aqueous conversion of [Mg(C6H4O2)(OH)(H2O)2]⁻ (trigonal bipyramidal, singlet, ligand bound by 2 phenolic O) to [Mg(C6H4O2)(OH)(H2O)]⁻ (tetrahedral, singlet, ligand bound by 2 phenolic O), balanced by liquid water; ligand, in any protonation state: catecholate by PBE0-D3(BJ)/SMD//B3LYP-D4 with no outer waters (remark: not checked against measurements) -> standard Gibbs energy change at 25 °C 1.5 kJ/mol
aqueous conversion of [La(C4H3O6)(H2O)6] (tricapped trigonal prismatic, singlet, ligand bound by 1 alcohol O, 1 alcohol OH and 1 carboxyl O, protonated at coordinated alcohol O) to [La(C4H3O6)(H2O)4] (capped trigonal prismatic, singlet, ligand bound by 1 alcohol O, 1 alcohol OH and 1 carboxyl O, protonated at coordinated alcohol O), balanced by liquid water; ligand, in any protonation state: L-tartrate by PBE0-D3(BJ)/SMD//B3LYP-D4 with no outer waters (remark: not checked against measurements) -> standard Gibbs energy change at 25 °C -4.4 kJ/mol
the aqueous conversion of [Ti(C2H3O2)2(OH)3]⁻ (octahedral, singlet, ligand bound by 3 carboxyl O) to [TiO(C2H3O2)2(OH)(H2O)2]⁻ (octahedral, singlet, ligand bound by 2 carboxyl O), balanced by liquid water; ligand, in any protonation state: acetate by ωB97M-V/SMD//B3LYP-D4 with 12 explicit outer waters and a learned potential's vibrations (remark: not checked against measurements; unsure by about 10 kJ/mol) -> standard Gibbs energy change at 25 °C 11.0 kJ/mol
aqueous conversion of [Ba(C2H4NO2)(H2O)8]⁺ (capped square antiprismatic, singlet, ligand bound by 1 carboxyl O) to [Ba(C2H4NO2)(H2O)6]⁺ (capped trigonal prismatic, singlet, ligand bound by 1 carboxyl O), balanced by liquid water; ligand, in any protonation state: glycinate by ωB97M-V/SMD//B3LYP-D4 with no outer waters (remark: not checked against measurements) -> standard Gibbs energy change at 25 °C -6.0 kJ/mol
the aqueous conversion of [Ti(C2H3O3)(OH)(H2O)4]²⁺ (octahedral, singlet, ligand bound by 1 alcohol O, protonated at carboxyl O) to [Ti(C2H3O3)(OH)(H2O)3]²⁺ (octahedral, singlet, ligand bound by 1 alcohol O and 1 carboxyl O, protonated at carboxyl O), balanced by liquid water; ligand, in any protonation state: glycolate by r²SCAN-D4/SMD//B3LYP-D4 with no outer waters (remark: not checked against measurements) -> standard Gibbs energy change at 25 °C 2.9 kJ/mol
aqueous conversion of [Hf(C2H3O2)(OH)2(H2O)4]⁺ (dodecahedral, singlet, ligand bound by 2 carboxyl O) to [Hf(C2H3O2)(OH)2(H2O)3]⁺ (octahedral, singlet, ligand bound by 1 carboxyl O), balanced by liquid water; ligand, in any protonation state: acetate by ωB97M-V/SMD//B3LYP-D4 with 12 explicit outer waters and a learned potential's vibrations (remark: not checked against measurements; unsure by about 10 kJ/mol) -> standard Gibbs energy change at 25 °C 7.0 kJ/mol
aqueous conversion of [Zn(C5H7NO4)(H2O)3] (trigonal bipyramidal, singlet, ligand bound by 1 amine N and 1 carboxyl O) to [Zn(C5H7NO4)(H2O)] (tetrahedral, singlet, ligand bound by 1 amine N and 2 carboxyl O), balanced by liquid water; ligand, in any protonation state: L-glutamate by LC-ωPBE-D3(BJ)/SMD//B3LYP-D4 with no outer waters (remark: not checked against measurements) -> standard Gibbs energy change at 25 °C -11.2 kJ/mol
aqueous conversion of [In(CH2N5)2(OH)(H2O)3] (distorted octahedral, singlet, ligand bound by 2 ring N) to [In(CH2N5)(CH3N5)(OH)2(H2O)] (trigonal bipyramidal, singlet, ligand bound by 2 ring N, protonated at ring N), balanced by liquid water; ligand, in any protonation state: 5-aminotetrazolate by ωB97M-V/SMD//B3LYP-D4 with no outer waters (remark: not checked against measurements) -> standard Gibbs energy change at 25 °C 4.1 kJ/mol
aqueous conversion of [La(C2HO4)(H2O)7]²⁺ (capped square antiprismatic, singlet, ligand bound by 2 carboxyl O, protonated at carboxyl O) to [La(C2HO4)(H2O)6]²⁺ (dodecahedral, singlet, ligand bound by 2 carboxyl O, protonated at carboxyl O), balanced by liquid water; ligand, in any protonation state: oxalate by LC-ωPBE-D3(BJ)/SMD//B3LYP-D4 with no outer waters (remark: not checked against measurements) -> standard Gibbs energy change at 25 °C -6.0 kJ/mol
aqueous conversion of [Hf(C2O4)2(OH)(H2O)2]⁻ (pentagonal bipyramidal, singlet, ligand bound by 4 carboxyl O) to [Hf(C2O4)2(OH)(H2O)3]⁻ (dodecahedral, singlet, ligand bound by 4 carboxyl O), balanced by liquid water; ligand, in any protonation state: oxalate by LC-ωPBE-D3(BJ)/SMD//B3LYP-D4 with no outer waters (remark: not checked against measurements) -> standard Gibbs energy change at 25 °C 29.8 kJ/mol
the aqueous conversion of [Ge(C2H3NO2)(OH)3]⁻ (trigonal bipyramidal, singlet, ligand bound by 1 O on N and 1 carbonyl O) to [Ge(C2H4NO2)(OH)4]⁻ (trigonal bipyramidal, singlet, ligand bound by 1 O on N, protonated at amide N), balanced by liquid water; ligand, in any protonation state: acetohydroxamate by LC-ωPBE-D3(BJ)/SMD//B3LYP-D4 with no outer waters (remark: not checked against measurements) -> standard Gibbs energy change at 25 °C 13.7 kJ/mol
aqueous conversion of [Pd(SO4)(OH)(H2O)2]⁻ (square planar, singlet, ligand bound by 1 sulfuryl O) to [Pd(SO4)(OH)(H2O)]⁻ (square planar, singlet, ligand bound by 2 sulfuryl O), balanced by liquid water; ligand, in any protonation state: sulfate by LC-ωPBE-D3(BJ)/SMD//B3LYP-D4 with no outer waters (remark: not checked against measurements) -> standard Gibbs energy change at 25 °C 2.6 kJ/mol
the aqueous conversion of [Hg(NO3)2(H2O)4] (distorted octahedral, singlet, ligand bound by 2 O) to [Hg(NO3)2(H2O)2] (seesaw, singlet, ligand bound by 2 O), balanced by liquid water; ligand, in any protonation state: nitrate by r²SCAN-D4/SMD//B3LYP-D4 with no outer waters (remark: not checked against measurements) -> standard Gibbs energy change at 25 °C -9.3 kJ/mol
aqueous conversion of [Hg(C2H3O2)2(H2O)2] (distorted seesaw, singlet, ligand bound by 2 carboxyl O) to [Hg(C2H3O2)2(H2O)] (T-shaped, singlet, ligand bound by 2 carboxyl O), balanced by liquid water; ligand, in any protonation state: acetate by r²SCAN-D4/SMD//B3LYP-D4 with no outer waters (remark: not checked against measurements) -> standard Gibbs energy change at 25 °C -6.3 kJ/mol
aqueous conversion of [Ce(C7H4O3)(H2O)6]⁺ (square antiprismatic, doublet, ligand bound by 1 carboxyl O and 1 phenolic O) to [Ce(C7H4O3)(H2O)7]⁺ (capped square antiprismatic, doublet, ligand bound by 1 carboxyl O and 1 phenolic O), balanced by liquid water; ligand, in any protonation state: salicylate by ωB97M-V/SMD//B3LYP-D4 with no outer waters (remark: not checked against measurements) -> standard Gibbs energy change at 25 °C 5.6 kJ/mol
aqueous conversion of [Ru(C2H3O2)(OH)3(H2O)2] (octahedral, triplet, ligand bound by 1 carboxyl O) to [Ru(C2H3O2)(OH)3(H2O)] (trigonal bipyramidal, singlet, ligand bound by 1 carboxyl O), balanced by liquid water; ligand, in any protonation state: acetate by ωB97M-V/SMD//B3LYP-D4 with no outer waters (remark: not checked against measurements) -> standard Gibbs energy change at 25 °C -12.1 kJ/mol
aqueous conversion of [Ta(C2O4)2(OH)2(H2O)]⁻ (pentagonal bipyramidal, singlet, ligand bound by 4 carboxyl O) to [Ta(C2HO4)(C2O4)(OH)3]⁻ (octahedral, singlet, ligand bound by 3 carboxyl O, protonated at carboxyl O), balanced by liquid water; ligand, in any protonation state: oxalate by PBE0-D3(BJ)/SMD//B3LYP-D4 with no outer waters (remark: not checked against measurements) -> standard Gibbs energy change at 25 °C 9.9 kJ/mol
the aqueous conversion of [As(C3H3O4)2(OH)4]⁻ (octahedral, singlet, ligand bound by 2 carboxyl O, protonated at carboxyl O ×2) to [As(C3H2O4)(C3H3O4)(OH)3]⁻ (octahedral, singlet, ligand bound by 3 carboxyl O, protonated at carboxyl O), balanced by liquid water; ligand, in any protonation state: malonate by r²SCAN-D4/SMD//B3LYP-D4 with no outer waters (remark: not checked against measurements) -> standard Gibbs energy change at 25 °C -17.8 kJ/mol
the aqueous conversion of [Ca(C6H4O2)(OH)(H2O)5]⁻ (distorted dodecahedral, singlet, ligand bound by 2 phenolic O) to [Ca(C6H4O2)(OH)(H2O)4]⁻ (capped trigonal prismatic, singlet, ligand bound by 2 phenolic O), balanced by liquid water; ligand, in any protonation state: catecholate by r²SCAN-D4/SMD//B3LYP-D4 with no outer waters (remark: not checked against measurements) -> standard Gibbs energy change at 25 °C 5.3 kJ/mol
aqueous conversion of [Zr(C3H4O3)(H2O)6]²⁺ (square antiprismatic, singlet, ligand bound by 1 alcohol O and 1 carboxyl O) to [Zr(C3H5O3)(OH)(H2O)5]²⁺ (dodecahedral, singlet, ligand bound by 1 alcohol OH and 1 carboxyl O, protonated at coordinated alcohol O), balanced by liquid water; ligand, in any protonation state: L-lactate by r²SCAN-D4/SMD//B3LYP-D4 with no outer waters (remark: not checked against measurements) -> standard Gibbs energy change at 25 °C 10.0 kJ/mol
the aqueous conversion of [Cd(C5H7O2)(OH)(H2O)3] (octahedral, singlet, ligand bound by 2 carbonyl O) to [Cd(C5H7O2)(OH)(H2O)2] (trigonal bipyramidal, singlet, ligand bound by 2 carbonyl O), balanced by liquid water; ligand, in any protonation state: acetylacetonate by ωB97M-V/SMD//B3LYP-D4 with 12 explicit outer waters and a learned potential's vibrations (remark: not checked against measurements; unsure by about 10 kJ/mol) -> standard Gibbs energy change at 25 °C 4.0 kJ/mol
aqueous conversion of [Ce(C6H8N3O2)(H2O)7]²⁺ (tricapped trigonal prismatic, doublet, ligand bound by 1 amine N and 1 carboxyl O, protonated at ring N) to [Ce(C6H8N3O2)(H2O)6]²⁺ (tricapped trigonal prismatic, doublet, ligand bound by 1 amine N, 1 carboxyl O and 1 ring N, protonated at ring N), balanced by liquid water; ligand, in any protonation state: L-histidinate by PBE0-D3(BJ)/SMD//B3LYP-D4 with no outer waters (remark: not checked against measurements) -> standard Gibbs energy change at 25 °C -5.9 kJ/mol
aqueous conversion of [VO2(C2H4O2)2(H2O)2]⁺ (distorted octahedral, singlet, ligand bound by 2 carboxyl O, protonated at carboxyl O ×2) to [VO2(C2H4O2)2(H2O)]⁺ (trigonal bipyramidal, singlet, ligand bound by 2 carboxyl O, protonated at carboxyl O ×2), balanced by liquid water; ligand, in any protonation state: acetate by PBE0-D3(BJ)/SMD//B3LYP-D4 with no outer waters (remark: not checked against measurements) -> standard Gibbs energy change at 25 °C 2.9 kJ/mol
aqueous conversion of [Ce(H2P2O7)(H2O)7]⁺ (capped square antiprismatic, doublet, ligand bound by 2 phosphoryl O, protonated at phosphoryl O ×2) to [Ce(H2P2O7)(H2O)7]⁺ (dodecahedral, doublet, ligand bound by 1 phosphoryl O, protonated at phosphoryl O ×2), ligand, in any protonation state: pyrophosphate by ωB97M-V/SMD//B3LYP-D4 with no outer waters (remark: not checked against measurements) -> standard Gibbs energy change at 25 °C 14.7 kJ/mol